Computed values

At the PBEsol level, LaAg4Cd7 [I41/a] shows a net moment of 0.0 μB/atom.
At the r2SCAN level, CuCaTeF [P4/nmm, No. 129] shows a net moment of 0.0 μB/atom.